## trigonal Te (10$\bar{1}$0) covered by zircon-type ZrSiO$_4$ (100)
r2SCAN+rVV10 with HSE06 band edges results
valence-band offset (ZrSiO$_4$ minus Te): -3.50 eV
conduction-band offset (ZrSiO$_4$ minus Te): 2.58 eV

## cubic SrTiO$_3$ (110) covered by antiperovskite K$_3$OI (100), fit 3
r2SCAN+rVV10 with HSE06 band edges results
valence-band offset (K$_3$OI minus SrTiO$_3$): 2.19 eV
conduction-band offset (K$_3$OI minus SrTiO$_3$): 1.21 eV

## tetragonal Ba$_2$OTe (001) covered by cubic ZnS (110)
r2SCAN+rVV10 with HSE06 band edges results
valence-band offset (ZnS minus Ba$_2$OTe): -1.03 eV
conduction-band offset (ZnS minus Ba$_2$OTe): -0.0409 eV

## tetragonal SnO$_2$ (101) covered by rhombohedral MoS$_2$ (0001)
r2SCAN+rVV10 with HSE06 band edges results
valence-band offset (MoS$_2$ minus SnO$_2$): 2.32 eV
conduction-band offset (MoS$_2$ minus SnO$_2$): 0.881 eV